Computed values

Ca2Fe2RuO8 in C2, monoclinic by r2SCAN → ρ 4.36 g/cm^3, cohesive energy (E_coh) 5.27 eV per atom
Cu3ZnAsO8 in R3m, rhombohedral by r2SCAN → ρ 5.48 g/cm^3, formation energy with respect to competing phases 73 meV per atom, cohesive energy (E_coh) 3.91 eV per atom